Computed values

formula & symmetry & method & result \\
\hline
tetragonal lead diselenide (PbSe$_{2}$) & I4/mcm & optB88-vdW & lowest optical phonon at the zone centre (negative if imaginary) -29.42 cm⁻¹ \\
rhombohedral HfZrSbP & R3m & PET-OMat-S (machine-learned potential) & formation energy -1.0 eV/atom \\
orthorhombic SrMgSe$_{4}$ & I222 & GGA-PBEsol & electron effective mass 0.32 m_e \\
TiNb5 & C2/m & r²SCAN & lowest optical phonon at the zone centre (negative if imaginary) 108.6 cm⁻¹ \\